Computed values

We ran r²SCAN on K3InBr4 in No. 139 and found that its electron effective mass is 0.42 electron masses.

When Rb2PBr5 in No. 107 is calculated with mBEEF, the electron effective mass is 0.65 electron masses.

We ran PBEsol on Li4Sr4As3P in No. 6 and found that its electron effective mass is 0.48 electron masses.

When Al6P5Sb in C2 is calculated with BEEF-vdW, the electron effective mass is 0.32 electron masses.

We ran r²SCAN+D3(BJ) on a sheet of In6TeS3Se2 in Cm (1 layer) and found that its electron effective mass is 0.23 electron masses.

When SrGaAlSe4 in No. 125 is calculated with LDA, the electron effective mass is 0.32 electron masses.

When K2SBr6 in No. 225 is calculated with PBEsol, the electron effective mass is 0.29 electron masses.

We ran r²SCAN on CsPSSe2 in No. 71 (remark: doubtful) and found that its electron effective mass is 0.91 electron masses.

When SrCuInS3 in P21/m is calculated with r²SCAN, the electron effective mass is 0.26 electron masses.

We ran HSE06 on CsRbLi2Mo2O8 in No. 143 (remark: doubtful) and found that its electron effective mass is 5.50 electron masses.

When WMoSSe3 in P2/m is calculated with HISS (remark: doubtful), the electron effective mass is 0.49 electron masses.

When Rb2PdBr3I in No. 38 is calculated with PBEsol, the electron effective mass is 0.74 electron masses.

When Tl4InI5 in No. 71 is calculated with PBEsol (remark: doubtful), the electron effective mass is 0.27 electron masses.

When Ra2AsI in No. 166 is calculated with r²SCAN, the electron effective mass is 0.46 electron masses.

When Sr4Nb3SbO14 in No. 8 is calculated with PBEsol, the electron effective mass is 1.33 electron masses.

We ran HISS on ordered InP0.75As0.25 in No. 156 and found that its electron effective mass is 0.08 electron masses.

We ran PBEsol on HfSiO4 in No. 109 (remark: doubtful: two programs disagree under PBEsol) and found that its electron effective mass is 1.30 electron masses.

When GaAl2P3 in No. 9 is calculated with PBEsol (remark: doubtful), the electron effective mass is 0.33 electron masses.

We ran HISS+SOC on ZrS2I2 in C2/m (remark: doubtful) and found that its electron effective mass is 1.82 electron masses.

When RbZnI3 in No. 12 is calculated with LDA, the electron effective mass is 0.31 electron masses.

We ran OFR2 on Ag2AlGaSTe3 in No. 1 and found that its electron effective mass is 0.12 electron masses.

When a 2D slab of TeSe2 in No. 5 (3 layers thick) is calculated with r²SCAN+D3(BJ)+SOC (remark: doubtful), the electron effective mass is 0.56 electron masses.

When a 2D slab of ordered GaTe0.5Se0.5 in No. 62 (1 monolayer) is calculated with HSE06+D3, the electron effective mass is 0.19 electron masses.

We ran vdW-DF2 on Tl2ZnSiTe4 in No. 121 and found that its electron effective mass is 0.43 electron masses.